1. baddeleyite-type HfO2, Nb_Hf-Zr_Hf pair, charge -1, spin 1, about C1 symmetry, nucleus: Hf with 7 O at 2.06 to 2.25 Å, 3.39 Å from the atom with the most spin: HSE06 (remark: hardly checked against measurements for such a metal; the isotropic part lacks core polarization) ¹⁷⁷Hf principal hyperfine coupling constant (smallest in magnitude) 5.82 MHz, ¹⁷⁷Hf principal hyperfine coupling constant (middle by magnitude) 6.24 MHz, ¹⁷⁷Hf principal hyperfine coupling constant (largest in magnitude) 6.37 MHz